DFT results

When the etch step (*O)3SiH + HF(g) + NH3(g) → (*O)2SiHF + *OH + NH3(g) (HF breaking the Si-O back bond, with NH3 as the proton's relay) on α-cristobalite SiO2(101) with 4.9 Si-H per nm² (1.63 nm² cell) is calculated with HSE06-D3(BJ)//r2SCAN+rVV10 with a ωB97M-V cluster correction (remark: not checked against measurements; a better way to the gas may need less), the energy required to desorb the volatile reaction product is 0.57 eV.
We ran RPBE//r2SCAN+rVV10 on the etch step *MoO2 + *Cl → MoO2Cl(g) (the Mo is an adatom, and takes Cl from the terrace) on Mo(110) with a terrace Cl density of 5.4 per nm² (simulation cell with a 1.12 nm² cross-section parallel to the surface) (remark: not checked against measurements; the open-shell product is less sure; the product is barely a minimum) and found that its reaction energy of the product desorption step is 2.57 eV.